Computed values

| Formula | Case | Theory | Remark | Result |
|---|---|---|---|---|
| reconstructed clean m-HfO2(001) surface, subsequently with S substituted for O at 0.9 nm⁻² | recoil ejection of HfS from the surface, outward-normal kick to the whole HfS group incl. shared ligands, 5 Hf-O and 2 S-Hf bonds to the surface, Hf 0.88 Å below the highest atom, 1.06 nm² cell, 0 K, one trajectory, 21.61 eV recoil, departing fragment = kicked atoms plus ligands that stayed on them, minus any that broke away | r²SCAN molecular dynamics | - | magnetization inside the outgoing fragment's atomic spheres at 13.28 fs 0.00 μB; magnetization inside the outgoing fragment's atomic spheres at 24.08 fs 0.00 μB; magnetization inside the outgoing fragment's atomic spheres at 37.79 fs 0.00 μB; magnetization inside the outgoing fragment's atomic spheres at 52.39 fs 0.00 μB; magnetization inside the outgoing fragment's atomic spheres at 68.07 fs 0.00 μB; magnetization inside the outgoing fragment's atomic spheres at 88.67 fs 0.00 μB |
| Si0.5Ge0.5(100)-(2×1) with one H per dimer atom and 6.5 F per nm² substituted for H | recoil ejection of Si from the surface, kick along the outward normal to the Si atom and not to its ligands, which has 3 Si-F and 1 Si-Ge bonds to the surface or its ligands and lies 0.98 Å below the highest atom, 1.22 nm² cell at 0 K, one trajectory after a recoil of 5.487 eV, the departing fragment being the kicked atoms with any ligands that hung on them, less any that have broken away | r²SCAN molecular dynamics | - | magnetization inside the outgoing fragment's atomic spheres at 29.43 fs 0.34 μB; magnetization inside the outgoing fragment's atomic spheres at 58.85 fs 0.32 μB |
| ZrO2(-111) (monoclinic), bare then modified, O ⟶ 2 F at 0.8 nm⁻² | recoil ejection of ZrF from the surface, Zr at z_top − 1.15 Å (z_top = highest atom), ZrF kicked as one unit along the outward normal with its shared ligands, bonded to the surface via 5 Zr-O, 1 Zr-F and 1 F-Zr, A = 1.33 nm², T = 0 K, 21.11 eV recoil, single trajectory, fragment = kicked atoms + ligands that went with them − any that came off | r²SCAN molecular dynamics | may be off, as the trajectory didn't conserve energy well | magnetization inside the outgoing fragment's atomic spheres at 8.81 fs 0.00 μB; magnetization inside the outgoing fragment's atomic spheres at 18.42 fs 0.00 μB; magnetization inside the outgoing fragment's atomic spheres at 29.01 fs 0.00 μB; magnetization inside the outgoing fragment's atomic spheres at 39.51 fs 0.00 μB; magnetization inside the outgoing fragment's atomic spheres at 55.5 fs 0.00 μB; magnetization inside the outgoing fragment's atomic spheres at 75.87 fs 0.00 μB |
| α-Al2O3(0001) slab with O exchanged for 2 Cl at a density of 5.1 per nm², starting from the clean surface | recoil ejection of AlCl from the surface, kick along the outward normal to the group fragment of 1 Al and 1 Cl as a whole with ligands that it shared with its neighbours, which has 2 Al-O, 2 Al-Cl and 1 Cl-Al bonds to the surface and whose Al lies 4.32 Å below the highest atom, 1.37 nm² cell at 0 K, one trajectory after a recoil of 9.972 eV, the departing fragment being the kicked atoms with any ligands that hung on them, less any that have broken away | r²SCAN molecular dynamics | may be off, as the trajectory didn't conserve energy well | magnetization inside the outgoing fragment's atomic spheres at 172.34 fs 0.00 μB; magnetization inside the outgoing fragment's atomic spheres at 583.57 fs 0.00 μB; magnetization inside the outgoing fragment's atomic spheres at 643.56 fs 0.00 μB; magnetization inside the outgoing fragment's atomic spheres at 709.56 fs 0.00 μB |